Calculated properties

isolated Mo adatom on Mo(110) with 0.25 ML of Pd substituted into the surface layer
functional: r2SCAN+rVV10
remark: the added element's arrangement is assumed
distance to the nearest Mo atom (at its lowest site): 2.32 Å
height above the clean surface's outermost atom (at its lowest site): 1.68 Å
Bader charge (at its lowest site): 0.02 e
magnitude of its Hirshfeld spin moment (at its lowest site): 0.00 μB